Simulation summary

Zr5TiC6 (space group C2/m) / HSE / mean density of states in a window of roughly ±0.4 eV centred on EF 0.107 states/eV per atom
AgAu2PdBa6 (space group #146), neutral antisite Ag on the Au sublattice (next to 6 Ba and 1 Pd), 30-atom supercell / BEEF-vdW / mean density of states in a window of roughly ±0.4 eV centred on EF 0.751 states/eV per atom
ZnNb4Si (space group #124), neutral antisite Zn on the Si sublattice, 24-atom supercell / r²SCAN / mean density of states in a window of roughly ±0.4 eV centred on EF 0.658 states/eV per atom
Pd3Sr3Si (space group #2), neutral missing Pd atom (next to 3 Si), 28-atom supercell / r2SCAN+D3(BJ)-ATM+SOC / mean density of states in a window of roughly ±0.4 eV centred on EF 0.469 states/eV per atom
V2Sc2GeSi (space group #99), neutral missing Sc atom (9-fold site), 24-atom supercell / GGA-PBEsol / mean density of states in a window of roughly ±0.4 eV centred on EF 0.803 states/eV per atom / max. atomic spin moment ms 0.000 μB
AuInSb (space group P3m1), neutral In vacancy, 27-atom cell / HSEsol / mean density of states in a window of roughly ±0.4 eV centred on EF 0.433 states/eV per atom
Y4SiSb2 (space group #122), Ti substitutional on Y, on 1 of 16 sublattice sites / GGA-PBEsol / mean density of states in a window of roughly ±0.4 eV centred on EF 0.776 states/eV per atom / spin polarization near the Fermi level 1.06 % / net spin magnetic moment per cell 1.571 μB / max. atomic spin moment ms 0.827 μB
beta-MoGe2 (space group #139), Cd substitutional on Ge, Cd doping level: 5.56% / OFR2 / mean density of states in a window of roughly ±0.4 eV centred on EF 0.332 states/eV per atom